Calculated properties

| Crystal | Space group | System | Functional | Remark | Result |
|---|---|---|---|---|---|
| Ta₅Nb₂C₇ | R3̄m, #166 | vanadium substitutional on Ta (site 2 of 3), 20% V | HSE06 | - | density of states N(E) averaged over approximately EF ± 0.4 eV 0.289 states/eV per atom |
| Ti₂AgAl₃ | Amm2, #38 | neutral Al-site vacancy (site 3 of 3), 36-atom cell | PBEsol | - | density of states N(E) averaged over approximately EF ± 0.4 eV 0.693 states/eV per atom; spin polarisation in the vicinity of the Fermi level -0.95 %; net μ_spin per cell 1.911 μ_B; max. atomic spin moment ms 0.314 μ_B |
| Mn₅Ni | P6̄2m, #189 | Al substitutional on Ni, 25% Al | r2SCAN | - | density of states N(E) averaged over approximately EF ± 0.4 eV 1.156 states/eV per atom |
| LaRh₂P₂ | P3₂21, #154 | neutral interstitial H atom, 30-atom cell | OFR2 | - | density of states N(E) averaged over approximately EF ± 0.4 eV 0.506 states/eV per atom |
| TiAl7 | Fm-3m | - | r2SCAN+rVV10 | - | density of states N(E) averaged over approximately EF ± 0.4 eV 0.565 states/eV per atom |
| Ti₂NbSn | Ama2, #40 | neutral Ti-site vacancy (site 1 of 2), 32-atom cell | optB88-vdW | - | density of states N(E) averaged over approximately EF ± 0.4 eV 1.296 states/eV per atom |
| Ta₂AlC MAX phase | - | - | r2SCAN | - | density of states N(E) averaged over approximately EF ± 0.4 eV 0.288 states/eV per atom |
| Ca₂Ga₇Ge | P4̄m2, #115 | neutral Ca-site vacancy, 30-atom cell | r2SCAN | - | density of states N(E) averaged over approximately EF ± 0.4 eV 0.241 states/eV per atom |
| Zr₅Te₆ | P3̄m1, #164 | - | HSEsol | - | density of states N(E) averaged over approximately EF ± 0.4 eV 0.410 states/eV per atom |
| Pt₄S₆SeTe | P3m1, #156 | neutral S-site vacancy (site 2 of 6), 36-atom cell | BEEF-vdW | - | density of states N(E) averaged over approximately EF ± 0.4 eV 0.238 states/eV per atom |
| In₄Ga₂N₅As | P1, #1 | Pb substitutional on Ga (4-fold site), 1 in 4 | HSEsol | - | density of states N(E) averaged over approximately EF ± 0.4 eV 0.036 states/eV per atom |
| La₄Pt | I4/m, #87 | neutral interstitial C atom, 25-atom cell | r2SCAN+D3(BJ)-ATM | - | density of states N(E) averaged over approximately EF ± 0.4 eV 1.144 states/eV per atom |
| ordered Sn₀.₅Ge₀.₅ | R3m, #160 | neutral Sn-site vacancy (site 4 of 7), 42-atom cell | SOGGA | - | density of states N(E) averaged over approximately EF ± 0.4 eV 0.227 states/eV per atom |
| Zr5TiIr2 | P-4m2 | - | vdW-DF3-opt2 | - | density of states N(E) averaged over approximately EF ± 0.4 eV 1.236 states/eV per atom |
| Sr2MgPt2Sn3 | Cm | Bi substituting for Sn (site 3 of 3), 1 in 12 | PBEsol | - | density of states N(E) averaged over approximately EF ± 0.4 eV 0.386 states/eV per atom |
| AuCuSn₂ | P3̄m1, #164 | - | HSE06 | - | density of states N(E) averaged over approximately EF ± 0.4 eV 0.276 states/eV per atom |
| Nb₁₀Sn₇ | P3̄1m, #162 | Cd substitutional on Sn (6-fold site), 1 in 14 | HSE06 | - | density of states N(E) averaged over approximately EF ± 0.4 eV 0.443 states/eV per atom |
| ThRh₄B₄ | P4₂/nmc, #137 | Ba substitutional on Th, 1 in 4 | r2SCAN+SOC | - | density of states N(E) averaged over approximately EF ± 0.4 eV 0.415 states/eV per atom |
| TiCuB | Cmcm, #63 | C substitutional on B, 1 in 10 | SOGGA | - | density of states N(E) averaged over approximately EF ± 0.4 eV 0.298 states/eV per atom |
| Fe2P-type Pt₂Ge | - | Pd substitutional on Pt (10-fold site), 8.33% Pd | r2SCAN | doubtful | density of states N(E) averaged over approximately EF ± 0.4 eV 0.262 states/eV per atom |
| pyrite-type PdSe₂ | - | Ca substitutional on Pd, 1 in 16 | optB88-vdW | - | density of states N(E) averaged over approximately EF ± 0.4 eV 0.582 states/eV per atom |
| TiRhP | P31m, #157 | Se substitutional on P (next to 6 Rh and 3 Ti), 1 in 9 | r2SCAN+D3(BJ)-ATM | - | density of states N(E) averaged over approximately EF ± 0.4 eV 0.576 states/eV per atom |
| Y2Pt4Ge3Si | P-4m2 | neutral H interstitial, 30-atom cell | r2SCAN+D3(BJ)-ATM | - | density of states N(E) averaged over approximately EF ± 0.4 eV 0.357 states/eV per atom |
| TaMoSe₄ | - | neutral Mo antisite on the Ta site in a sheet, 36-atom cell | MS0 | - | density of states N(E) averaged over approximately EF ± 0.4 eV 0.445 states/eV per atom |